DFT results

When Au replacing N in TaTiN2 [I4_1/amd, #141] (atomically ordered alloy) is calculated with PBEsol on r2SCAN geometries (remark: not checked against measurements), the solution energy of Au relative to bulk Au and N2 is 7.63 eV.
When CHCC adsorbed on Al/Cu-terminated θ-CuAl2(101) is calculated with rev-vdW-DF2 (remark: this method missed its lab check; the surface itself rearranges), the reaction energy of formation from gaseous CH4 and gaseous H2 is 4.89 eV.